Q: What does r2SCAN+rVV10 give for Cu2HgSnTeSe3 in Cm?
A: The net spin moment is 0.00 μB/atom.

Q: What does r2SCAN meta-GGA give for BeTe in F-43m?
A: The net spin moment is 0.00 μB/atom.

Task: estimate the r2SCAN+rVV10 result for Ca<sub>3</sub>Mg<sub>2</sub>O<sub>3</sub>Ru in P4/mmm.
Answer: net spin moment 0.00 μB/atom

Task: estimate the r2SCAN+rVV10 result for CF<sub>5</sub>NS<sub>2</sub> in P-1.
Answer: net spin moment 0.00 μB/atom

Q: What does DFT (PBEsol) give for AcSc7In8F48 in R-3?
A: The net spin moment is 0.00 μB/atom.

Task: estimate the r2SCAN meta-GGA result for Ir<sub>2</sub>Mo in Cmcm.
Answer: net spin moment 0.00 μB/atom

Task: estimate the r2SCAN meta-GGA result for Se<sub>4</sub>TaTl<sub>3</sub> in I-43m.
Answer: net spin moment 0.00 μB/atom

Task: estimate the DFT (PBEsol) result for Ru<sub>3</sub>Th in Cmcm.
Answer: net spin moment 0.00 μB/atom

Q: What does r2SCAN+rVV10 give for Nb<sub>2</sub>PdS<sub>6</sub> in C2/m?
A: The net spin moment is 0.00 μB/atom.

Q: What does r2SCAN+rVV10 give for OsPSb in P2<sub>1</sub>/c?
A: The net spin moment is 0.00 μB/atom.

Task: estimate the r2SCAN+rVV10 result for CO<sub>3</sub>Pd in Pnma.
Answer: net spin moment 0.00 μB/atom

Q: What does r2SCAN meta-GGA give for Au<sub>2</sub>CoZr<sub>6</sub> in P-62m?
A: The net spin moment is 0.00 μB/atom.

Q: What does r2SCAN+rVV10 give for Be<sub>2</sub>MgSe<sub>3</sub> in Imm2?
A: The net spin moment is 0.00 μB/atom.

Task: estimate the DFT (PBEsol) result for Na3LiNb4O12 in R-3.
Answer: net spin moment 0.00 μB/atom

Task: estimate the r2SCAN meta-GGA result for Ac<sub>6</sub>AsS<sub>5</sub> in P4/mmm.
Answer: net spin moment 0.00 μB/atom

Task: estimate the r2SCAN meta-GGA result for BaIrSi in P4/nmm (remark: the magnetic order is undecided).
Answer: net spin moment 0.11 μB/atom